r²SCAN+rVV10 run on Sn2Te5 [No. 12] finished: largest phonon frequency in the Brillouin zone = 179 cm⁻¹, highest zone-center longitudinal optical phonon frequency = 175 cm⁻¹, ⟨ωph⟩ = 89 cm⁻¹, TD derived from the average phonon frequency = 172 K, largest gap in the phonon spectrum = 7 cm⁻¹, vibrational energy at 0 K = 16.6 meV atom⁻¹
r²SCAN+rVV10 run on triniobium octachloride (Nb3Cl8) [No. 164] finished: largest phonon frequency in the Brillouin zone = 405 cm⁻¹, ⟨ωph⟩ = 219 cm⁻¹, TD derived from the average phonon frequency = 420 K, largest gap in the phonon spectrum = 16 cm⁻¹, vibrational energy at 0 K = 40.7 meV atom⁻¹, specific isochoric heat capacity cv at T = 298 K = 0.440 kJ/(kg K)
r²SCAN+U run on Ti4Fe2Ba2O13 [No. 12] finished: largest phonon frequency in the Brillouin zone = 879 cm⁻¹, highest zone-center longitudinal optical phonon frequency = 874 cm⁻¹, ⟨ωph⟩ = 352 cm⁻¹, TD derived from the average phonon frequency = 676 K, largest gap in the phonon spectrum = 0 cm⁻¹, vibrational energy at 0 K = 65.5 meV atom⁻¹
r2SCAN run on CaTaSbO6 [P-31c] finished: largest phonon frequency in the Brillouin zone = 746 cm⁻¹, ⟨ωph⟩ = 374 cm⁻¹, TD derived from the average phonon frequency = 717 K, largest gap in the phonon spectrum = 69 cm⁻¹, vibrational energy at 0 K = 69.5 meV atom⁻¹, specific isochoric heat capacity cv at T = 298 K = 0.381 kJ/(kg K)
r²SCAN+U run on Cr2Al3Y3O12 [No. 230] finished: largest phonon frequency in the Brillouin zone = 845 cm⁻¹, ⟨ωph⟩ = 418 cm⁻¹, TD derived from the average phonon frequency = 801 K, largest gap in the phonon spectrum = 50 cm⁻¹, vibrational energy at 0 K = 77.7 meV atom⁻¹, specific isochoric heat capacity cv at T = 298 K = 0.551 kJ/(kg K)
r2SCAN run on ZnCaSrN2 [No. 107] finished: largest phonon frequency in the Brillouin zone = 784 cm⁻¹, highest zone-center longitudinal optical phonon frequency = 784 cm⁻¹, ⟨ωph⟩ = 264 cm⁻¹, TD derived from the average phonon frequency = 507 K, largest gap in the phonon spectrum = 206 cm⁻¹, vibrational energy at 0 K = 49.1 meV atom⁻¹
r2SCAN run on Li4Sr3Si2N6 [C2/m] finished: largest phonon frequency in the Brillouin zone = 913 cm⁻¹, highest zone-center longitudinal optical phonon frequency = 913 cm⁻¹, ⟨ωph⟩ = 402 cm⁻¹, TD derived from the average phonon frequency = 771 K, largest gap in the phonon spectrum = 18 cm⁻¹, vibrational energy at 0 K = 74.7 meV atom⁻¹
r2SCAN run on Au2Lu [No. 139] finished: largest phonon frequency in the Brillouin zone = 148 cm⁻¹, ⟨ωph⟩ = 90 cm⁻¹, TD derived from the average phonon frequency = 173 K, largest gap in the phonon spectrum = 0 cm⁻¹, vibrational energy at 0 K = 16.8 meV atom⁻¹, specific isochoric heat capacity cv at T = 298 K = 0.129 kJ/(kg K)
r²SCAN+U run on Cr2Ba3SbO9 [No. 40] (remark: has imaginary modes; may be too low, without LO-TO splitting) finished: largest phonon frequency in the Brillouin zone = 762 cm⁻¹
r²SCAN+rVV10 run on Ca5Se4S [No. 71] finished: largest phonon frequency in the Brillouin zone = 302 cm⁻¹, highest zone-center longitudinal optical phonon frequency = 302 cm⁻¹, ⟨ωph⟩ = 164 cm⁻¹, TD derived from the average phonon frequency = 315 K, largest gap in the phonon spectrum = 0 cm⁻¹, vibrational energy at 0 K = 30.5 meV atom⁻¹
r²SCAN+U run on Co2AsO4Cl [No. 11] finished: largest phonon frequency in the Brillouin zone = 979 cm⁻¹, highest zone-center longitudinal optical phonon frequency = 976 cm⁻¹, ⟨ωph⟩ = 343 cm⁻¹, TD derived from the average phonon frequency = 659 K, largest gap in the phonon spectrum = 172 cm⁻¹, vibrational energy at 0 K = 63.9 meV atom⁻¹
r²SCAN+rVV10 run on C10H8CdN2O2S2 [No. 14] finished: largest phonon frequency in the Brillouin zone = 3233 cm⁻¹, ⟨ωph⟩ = 998 cm⁻¹, TD derived from the average phonon frequency = 1914 K, largest gap in the phonon spectrum = 1535 cm⁻¹, vibrational energy at 0 K = 185.6 meV atom⁻¹, specific isochoric heat capacity cv at T = 298 K = 0.724 kJ/(kg K)
r2SCAN run on γ-erbium trihydride (remark: has imaginary modes; may be too low, without LO-TO splitting) finished: largest phonon frequency in the Brillouin zone = 1463 cm⁻¹
r2SCAN run on Tl2Cu2NpS4 [C2/m] finished: largest phonon frequency in the Brillouin zone = 301 cm⁻¹, ⟨ωph⟩ = 144 cm⁻¹, TD derived from the average phonon frequency = 275 K, largest gap in the phonon spectrum = 53 cm⁻¹, vibrational energy at 0 K = 26.7 meV atom⁻¹, specific isochoric heat capacity cv at T = 298 K = 0.236 kJ/(kg K)
r²SCAN+U+rVV10 run on nickel bromide (NiBr2) [No. 166] finished: largest phonon frequency in the Brillouin zone = 237 cm⁻¹, highest zone-center longitudinal optical phonon frequency = 234 cm⁻¹, ⟨ωph⟩ = 140 cm⁻¹, TD derived from the average phonon frequency = 269 K, largest gap in the phonon spectrum = 11 cm⁻¹, vibrational energy at 0 K = 26.1 meV atom⁻¹
r²SCAN+U run on CrNiMg6O8 [No. 123] (remark: has imaginary modes; may be too low, without LO-TO splitting) finished: largest phonon frequency in the Brillouin zone = 678 cm⁻¹
r2SCAN run on Ga3Ir [No. 136] (remark: has imaginary modes; may be too low, without LO-TO splitting) finished: largest phonon frequency in the Brillouin zone = 319 cm⁻¹
r²SCAN+U run on cobalt metasilicate orthopyroxene finished: largest phonon frequency in the Brillouin zone = 1112 cm⁻¹, highest zone-center longitudinal optical phonon frequency = 1112 cm⁻¹, ⟨ωph⟩ = 465 cm⁻¹, TD derived from the average phonon frequency = 892 K, largest gap in the phonon spectrum = 110 cm⁻¹, vibrational energy at 0 K = 86.5 meV atom⁻¹
r2SCAN run on As2O5 [P212121] finished: largest phonon frequency in the Brillouin zone = 968 cm⁻¹, highest zone-center longitudinal optical phonon frequency = 968 cm⁻¹, ⟨ωph⟩ = 452 cm⁻¹, TD derived from the average phonon frequency = 867 K, largest gap in the phonon spectrum = 67 cm⁻¹, vibrational energy at 0 K = 84.0 meV atom⁻¹; vs observed: Debye temperature 240 K (measured at about half the Debye temperature)
r2SCAN run on double perovskite Sr2AlTaO6 [Fm-3m] finished: largest phonon frequency in the Brillouin zone = 868 cm⁻¹, ⟨ωph⟩ = 350 cm⁻¹, TD derived from the average phonon frequency = 671 K, largest gap in the phonon spectrum = 105 cm⁻¹, vibrational energy at 0 K = 65.1 meV atom⁻¹, specific isochoric heat capacity cv at T = 298 K = 0.401 kJ/(kg K)
r2SCAN run on AuGa2 [Fm-3m] finished: largest phonon frequency in the Brillouin zone = 182 cm⁻¹, ⟨ωph⟩ = 118 cm⁻¹, TD derived from the average phonon frequency = 227 K, largest gap in the phonon spectrum = 8 cm⁻¹, vibrational energy at 0 K = 22.0 meV atom⁻¹, specific isochoric heat capacity cv at T = 298 K = 0.216 kJ/(kg K); vs observed: Debye temperature 192 K (CaF2 type, calorimetric, from 1.4-4.2 K heat capacity, low-temperature calorimetry)
r2SCAN run on AgBaF5 [No. 2] finished: largest phonon frequency in the Brillouin zone = 616 cm⁻¹, highest zone-center longitudinal optical phonon frequency = 616 cm⁻¹
r2SCAN run on U4FeGa12 [Im-3m] finished: largest phonon frequency in the Brillouin zone = 249 cm⁻¹, ⟨ωph⟩ = 139 cm⁻¹, TD derived from the average phonon frequency = 266 K, largest gap in the phonon spectrum = 55 cm⁻¹, vibrational energy at 0 K = 25.8 meV atom⁻¹, specific isochoric heat capacity cv at T = 298 K = 0.221 kJ/(kg K)
r2SCAN run on TaNa5O5 [No. 15] finished: largest phonon frequency in the Brillouin zone = 766 cm⁻¹, ⟨ωph⟩ = 300 cm⁻¹, TD derived from the average phonon frequency = 575 K, largest gap in the phonon spectrum = 32 cm⁻¹, vibrational energy at 0 K = 55.7 meV atom⁻¹, specific isochoric heat capacity cv at T = 298 K = 0.600 kJ/(kg K)